Computed values

| crystal | symmetry | theory | net magnetization [μB per atom] |
|---|---|---|---|
| tantalum vanadium nitride TaVN$_2$ | P$\bar{6}$ | DFT-PBEsol | 0.0 |